Simulation summary

TaN (P-62m) was studied in PBEsol, where its net magnetic moment equals 0.00 μB per atom.
Within PET-MAD, on structures that it relaxed and DFT didn't, a (01-11)-oriented Pt2Ga3 surface (P-3m1) (remark: on (01−11), next to Pt) is found to have a barrier to splitting gaseous H2 by a learned potential, which relaxed the structures of 0.35 eV, a transition-state energy for splitting H2 by a learned potential, which relaxed the structures of 0.35 eV and an energy of H2's fragments side by side by a learned potential, which relaxed the structures of 0.11 eV.
Within HSE06, PrGaO3 (Pnma) (remark: 4f levels left out) is found to have a calculated least direct gap of 5.60 eV and a calculated band gap with spin-orbit coupling of 5.52 eV.
Within r²SCAN, a (0001)-oriented Nb5Ge3C surface (P6_3/mcm) is found to have a surface energy of 2.15 J/m².
Within r2SCAN+rVV10, ScRhTe (F-43m) is found to have a formation energy of -1.19 eV per atom.
Within r2SCAN+rVV10, a (110)-oriented YOs2SiC surface (Cmcm) is found to have a surface energy of 2.41 J/m².
BaSr3Zr4O12 (Pm) was studied in HSE06, where its formation energy equals -3.41 eV per atom.
The (012) surface of KLaSiSe4 (P21) was studied in r²SCAN, where its surface energy equals 0.25 J/m².
The (001) surface of Nb5Be2Sb (I4/mcm) was studied in RPBE, where its adsorption energy of H by RPBE equals -0.94 eV, its adsorption energy of OH by RPBE equals -1.95 eV and its adsorption energy of H less that of OH by RPBE equals 1.01 eV.
A neutral Ga vacancy in MgGa2Te4 (I-4) was studied in r2SCAN+rVV10, where its change of the net moment by a vacancy equals 1 μB.
Within r²SCAN, a (11-21)-oriented Yb3Ge5 surface (P-62m) is found to have an adsorption energy of whole NH3 in r2SCAN of -0.99 eV.
a (331)-oriented L21 Ni2TaGa surface (nonmagnetic calculation) was studied in r²SCAN, where its work function equals 4.78 eV.